Computed values

1. LiZnP(110)/NaInSe$_{2}$(11$\bar{2}$0) heterojunction, coincidence cell 2: r2SCAN+rVV10 with HSE06 band edges valence band step from the substrate to the film 1.41 eV, conduction band step from the substrate to the film 1.48 eV
2. P42/mnm ZnF2(101) on P42/mnm TiO2(100): r2SCAN+rVV10 with HSE06 band edges valence band step from the substrate to the film -1.85 eV, conduction band step from the substrate to the film 0.927 eV
3. tetragonal copper zinc germanium sulfide (001)/tetragonal Ca$_{3}$BN$_{3}$ (110) heterojunction: r2SCAN+rVV10 with HSE06 band edges valence band step from the substrate to the film -1.08 eV, conduction band step from the substrate to the film -0.707 eV
4. SrSe(100)/Ca$_{4}$Al$_{6}$O$_{13}$(100) heterojunction: r2SCAN+rVV10 with HSE06 band edges valence band step from the substrate to the film 2.28 eV, conduction band step from the substrate to the film -0.377 eV
5. RuAl$_{2}$(101)/rhombohedral Al$_{2}$O$_{3}$(0001) heterojunction, coincidence cell 2: r2SCAN+rVV10 with HSE06 band edges valence band step from the substrate to the film 4.17 eV, conduction band step from the substrate to the film -3.43 eV
6. TiO$_{2}$(100) (P4$_{2}$/mnm)/BaAgP(10$\bar{1}$0) heterojunction: r2SCAN+rVV10 with HSE06 band edges valence band step from the substrate to the film -3.14 eV, conduction band step from the substrate to the film -0.495 eV
7. K$_{3}$OI(110)/Mg$_{3}$Nb$_{6}$O$_{11}$(11$\bar{2}$0) heterojunction: r2SCAN+rVV10 with HSE06 band edges valence band step from the substrate to the film -2.32 eV, conduction band step from the substrate to the film -1.15 eV
8. PtS(101)/SnTe(100) heterojunction: r2SCAN+rVV10 with HSE06 band edges valence band step from the substrate to the film -0.943 eV, conduction band step from the substrate to the film 0.369 eV